Calculated properties

At the r2SCAN level, MgTiNi₂Sn₂ (R3m) shows an unscreened free-electron (Drude) plasma energy of 3.49 eV, an unscreened plasma energy (minimum over polarisation directions) of 2.73 eV, a ħω of the lowest plasmon of 14.85 eV, a solar absorptivity of the opaque material of 49 %, a visible transmittance T_vis at a film thickness of 10 nm of 22 % and an energy width ΔE of the hyperbolic window of 0.00 eV.

According to r2SCAN, In₅GaBi (P4/mmm) has an E_f of 0.06 eV atom⁻¹.